Computed values

melt-quenched amorphous germanium-antimony-selenium (7 at.% Ge, 12 at.% Sb and 81 at.% Se) by r2SCAN+rVV10 (remark: a learned potential made the glass) => material density 4.514 g/cm³, elastic modulus (E) 14.7 GPa, ⟨CN⟩ 2.28, bond length (mean) 2.453 Å, formation energy relative to the pure elements -0.0502 eV atom⁻¹
melt-quenched amorphous Zn-In-Si-O (cation ratio Zn:In:Si = 52:29:19) by r2SCAN+rVV10 (remark: a learned potential made the glass) => material density 5.371 g/cm³, elastic modulus (E) 91.1 GPa, average number of nearest neighbors per cation 4.55, bond length (mean) 1.987 Å, formation energy relative to the pure elements -1.96 eV atom⁻¹
amorphous cobalt-nickel-boron (44 at.% Co, 33 at.% Ni and 23 at.% B) by r²SCAN (remark: a learned potential made the glass) => material density 8.253 g/cm³, ⟨CN⟩ 11.8, bond length (mean) 2.376 Å, formation energy relative to the pure elements 0.000749 eV atom⁻¹
melt-quenched amorphous germanium-selenium-sulfur (40 at.% Ge, 23 at.% Se and 37 at.% S) by r2SCAN+rVV10 (remark: a learned potential made the glass) => material density 3.715 g/cm³, elastic modulus (E) 24.5 GPa, ⟨CN⟩ 2.76, bond length (mean) 2.321 Å, formation energy relative to the pure elements -0.218 eV atom⁻¹